initially clean TiN(100) with 11.2/nm² of its N exchanged for O, recoil ejection of Ti from the surface, PKA: Ti with 5 Ti–O bonds to the surface, depth from topmost atom: 0.88 Å, E_PKA = 5.955 eV, direction: outward normal, cell: 0.71 nm², temperature: 0 K, one trajectory; r2SCAN molecular dynamics; force pulling the Ti atom back toward the surface at 117.3 fs: 0.69 eV/Å; force pulling the Ti atom back toward the surface at 153.79 fs: 0.30 eV/Å; force pulling the Ti atom back toward the surface at 198.7 fs: 0.26 eV/Å